Simulation summary

InGaZnO<sub>4</sub> in the amorphous state, O atom (bonded to 2 In and 1 Ga; 2.99 Å from the defect) at interstitial H (charge -1; as H on metal; nearest metals Zn at 1.7 Å, In at 1.9 Å, Zn at 2.7 Å, In at 2.9 Å and Ga at 3.3 Å) by r2SCAN (remark: not checked against measurements; a learned potential made the glass; usually not the lowest form at this charge; includes a lasting rearrangement of the glass; without the cell's charged background, about 0.2 eV higher per unit of positive charge; with the core hole its sign may differ) -> initial-state O 1s binding-energy shift (relative to its element's mean in the defect-free film) -0.43 eV, initial-state O 1s binding-energy shift (relative to the same atom without the defect) -0.05 eV